## Sr2ScGaO5 (Ima2)
DFT (r2SCAN) results
mean Bader basin volume (Sr): 16.7 Å³
mean Bader basin volume (Sc): 8.2 Å³
mean Bader basin volume (Ga): 9.5 Å³
mean Bader basin volume (O): 15.3 Å³

## CaRhIn4 (Cmcm)
DFT (r2SCAN) results
mean Bader basin volume (Ca): 15.1 Å³
mean Bader basin volume (Rh): 22.9 Å³
mean Bader basin volume (In): 25.3 Å³

## LaRhIrGa2 (I-4m2)
DFT (r2SCAN) results
mean Bader basin volume (La): 21.2 Å³
mean Bader basin volume (Rh): 19.6 Å³
mean Bader basin volume (Ir): 22.7 Å³
mean Bader basin volume (Ga): 15.3 Å³

## C22H30N4O6 (P-1)
r²SCAN+rVV10 results
mean Bader basin volume (C): 9.2 Å³
mean Bader basin volume (H): 5.7 Å³
mean Bader basin volume (O): 17.1 Å³
mean Bader basin volume (N): 11.4 Å³